Zr3AlO (No. 221)
functional: DFT-r2SCAN
enthalpy of formation: -1.26 eV per atom

RbHfAsS (No. 14)
functional: DFT-r2SCAN
enthalpy of formation: -1.33 eV per atom

GeSe (Cmcm)
functional: r²SCAN+rVV10
enthalpy of formation: -0.21 eV per atom
observed: GeSe (Pnma): formation enthalpy = -50.3 kJ/mol, or -0.261 eV/atom (298.15 K, fluorine combustion calorimetry)

KGaSiTe4 (P4/nbm)
functional: r²SCAN+rVV10
enthalpy of formation: -0.52 eV per atom

Ti2Au2BN (No. 164)
functional: DFT-r2SCAN
enthalpy of formation: -1.01 eV per atom

ZnAl2GeN4 (No. 82)
functional: DFT-r2SCAN
enthalpy of formation: -0.96 eV per atom

Ti3Al7Ge2 (No. 12)
functional: DFT-r2SCAN
enthalpy of formation: -0.41 eV per atom

MgGa3 (No. 122)
functional: r²SCAN+rVV10
enthalpy of formation: 0.06 eV per atom

YAlN2 (No. 62)
functional: DFT-r2SCAN
enthalpy of formation: -1.66 eV per atom

CaLu2Rh2GeSi2 (No. 63)
functional: DFT-r2SCAN
enthalpy of formation: -0.93 eV per atom

VRh4Zn3 (No. 229)
functional: DFT-r2SCAN
enthalpy of formation: -0.48 eV per atom

KZr2N3 (No. 139)
functional: DFT-PBEsol
enthalpy of formation: -1.41 eV per atom